Simulation summary

At the r2SCAN level, the (100) surface of LaPd₂Sb₂ [P4/nmm, tetragonal] (thickness t = 4.7 Å) shows a calculated energy band gap of 0.0 eV. As measured, bulk LaPd2Sb2 (CaBe2Ge2 type, P4/nmm) has a band gap of 0 eV (a metal, no gap).
At the HSE06 level, a neutral tin-on-selenium antisite (next to 1 Pt and 2 Sn) in a sheet of Sn₂ZrPtS₄Se₄ (periodic cell with 36 atoms) (remark: doubtful) shows an EA of 5.1 eV.
At the PBEsol level, the (100) surface of Fe3Co [Pmma] (7.9 Å film) (remark: doubtful) shows a DOS spin polarization near E_F of -32.51 %.
According to PBE, Sn2SiGe3 [Cm] has a lattice parameter along the a axis of 14.02 Å, a cell length b of 4.251 Å, a c of 6.020 Å, a crystallographic density D_x of 4.945 g/cm3, an average nearest-neighbor distance of 2.515 Å and a cell angle beta (conventional cell) of 115.2 degrees.
At the PBE level, the (010) surface of In₂GaAsSb₂ [Imm2, orthorhombic] (thickness t = 20.2 Å) shows an average nearest-neighbor distance of 2.665 Å, an extent of the slab's atomic coordinates along the surface normal of 18.39 Å and a minimum distance between any two atoms of 2.601 Å.
At the r2SCAN level, a neutral carbon-on-silicon antisite (site 2 of 2) in SnSi₅C₆ [P31m, trigonal] (36-atom supercell, referenced to the pure elements) shows a defect formation energy of 3.6 eV.
According to LDA, B substituting for C in MgC2 [I4/mmm] (1 in 16) has a total spin magnetic moment of the cell of 1 μ_B and a largest single-site spin moment (m_max) of 0.476 μ_B.
According to PBE, the (010) surface of NbTiGe₂ [Cmmm, orthorhombic] (thickness t = 9.5 Å) has a D(E) averaged from about 0.2 eV below to about 0.2 eV above E_F of 0.697 states/eV per atom.
At the PBE+D3(BJ) level, a niobium atom occupying a molybdenum lattice site (next to 6 S) in ordered MoS₁.₅Te₀.₅ [P3m1, trigonal] (substituted fraction x = 1/8) shows a substitutional energy of -1.0 eV.
According to r2SCAN, a neutral Sn vacancy in Si2GeSn [P-6m2] (32-atom cell) has a D(E) averaged from about 0.4 eV below to about 0.4 eV above E_F of 0.213 states/eV per atom.
At the r²SCAN0 level, In4TeSeS2 [P3m1] (under -1.5% of biaxial strain in the (0001) plane (on the ordered crystal's own axes)) shows a calculated widest band gap in the vicinity of the Fermi level of 1.732 eV and a calculated ε(lowest unoccupied) − ε(highest occupied) of 1.732 eV.
At the PBEsol+D3(BJ) level, the (100) surface of ordered Ge₀.₅Si₀.₅O₂ [C2/m, monoclinic] (thickness t = 4.4 Å) (remark: doubtful: it includes the strain energy of another functional's geometry) shows a surface energy σ of 2.3 J/m^2.